First-principles data

Calculations on pyrochlore Sc2Si2O7 (Fd-3m) (compare: structure) with LDA against the same structure relaxed again yield a ΔE (LDA) relative to the lower-lying structure reported for this attempt of -16 meV per atom.